DFT results

[DFT (PBE)] PbO, two-dimensional crystal, uniaxial strain of +1.5% in the sheet plane, transverse to the shortest primitive vector: E_vac − E_VBM = 4.52 eV
[DFT-LDA] WMoS4, sheet, -2% biaxial strain in its plane: E_vac − E_VBM = 5.99 eV
[PBE+rVV10L] GaSbTe3, two-dimensional crystal: E_vac − E_VBM = 4.84 eV
[r²SCAN+rVV10] BiSb3Se4Te2, two-dimensional crystal, under an in-plane biaxial strain of +1.6%: E_vac − E_VBM = 5.90 eV
[HSE06 hybrid DFT] GeSe, two-dimensional crystal, uniaxial strain of +2% in the sheet plane, transverse to the shortest primitive vector: E_vac − E_VBM = 4.43 eV
[DFT (PBEsol)] BiNbS2Se2, two-dimensional crystal, under an in-plane biaxial strain of +1.5% (remark: doubtful): E_vac − E_VBM = 5.62 eV
[DFT-LDA] PbSnO2, sheet: E_vac − E_VBM = 4.85 eV
[HSE06@PBE] Pb2Si4As3P3, two-dimensional crystal (remark: doubtful): E_vac − E_VBM = 5.60 eV
[PBE0@PBE] As2S3, two-dimensional crystal: E_vac − E_VBM = 6.39 eV
[DFT (PBE)] HfSn3S8, two-dimensional crystal, under an in-plane biaxial strain of +2%: E_vac − E_VBM = 6.86 eV
[r2SCAN meta-GGA] VS2, two-dimensional crystal, constrained to the NbS2 lattice: E_vac − E_VBM = 6.33 eV
[revPBE+D3(BJ)] Bi3SbTe6, two-dimensional crystal, uniaxial strain εxx = +2.4%, x ∥ shortest lattice vector: E_vac − E_VBM = 5.11 eV
[HSE06@PBE] InGaS2, two-dimensional crystal (remark: doubtful): E_vac − E_VBM = 7.00 eV
[DFT-LDA] Sb4S3SeTe2, two-dimensional crystal, uniaxial strain of -1.2% in the sheet plane, transverse to the shortest primitive vector (remark: doubtful): E_vac − E_VBM = 5.38 eV
[DFT (PBE)] W2MoS5Se, sheet (remark: doubtful): E_vac − E_VBM = 5.52 eV
[DFT (PBEsol)] Bi2Ga2SeS3Te2, two-dimensional crystal (remark: doubtful): E_vac − E_VBM = 5.13 eV
[r2SCAN meta-GGA] Al5InTe3Se3, two-dimensional crystal, under an in-plane biaxial strain of +4% (remark: doubtful): E_vac − E_VBM = 5.44 eV
[DFT (PBEsol)] HfSnS4, two-dimensional crystal, εxx = +4.5%, other strain components zero, x ∥ shortest lattice vector: E_vac − E_VBM = 6.67 eV
[DFT (PBEsol)] As2Se3, two-dimensional crystal, uniaxial strain of +1.2% in the sheet plane, transverse to the shortest primitive vector: E_vac − E_VBM = 5.24 eV
[DFT (PBE)] SnGeSeTe, two-dimensional crystal, +1.6% in-plane uniaxial strain perpendicular to the shortest lattice vector, other dimensions fixed (remark: doubtful): E_vac − E_VBM = 3.97 eV
[r2SCAN meta-GGA] Al2SeS, sheet, +2% biaxial strain in its plane: E_vac − E_VBM = 6.09 eV
[HSE06@PBE] BiSb5Te9, two-dimensional crystal, εxx = +2%, other strain components zero, x ∥ shortest lattice vector: E_vac − E_VBM = 5.31 eV
[DFT (PBEsol)] CdTeMoO6, two-dimensional crystal, uniaxial strain of +1.5% in the sheet plane, transverse to the shortest primitive vector: E_vac − E_VBM = 8.03 eV
[RPBE] RuNiCl6, two-dimensional crystal, under an in-plane biaxial strain of -0.5%: E_vac − E_VBM = 6.16 eV